Simulation summary

We ran optB88-vdW//rev-vdW-DF2 on the reaction Mo(CH2CHCH2)Cp(CO)2* → Mo(CH2CHCH)Cp(CO)2* + H* on Mo(110) precovered with 4.6 H per nm² (1.75 nm² cell) (remark: the same calculation in rev-vdW-DF2 missed its lab check on clean surfaces' barriers) and found that its TS energy vs. gas-phase reactant is -4.16 eV and its transition-state energy relative to that on the clean surface, both referenced to the gas phase is -0.06 eV.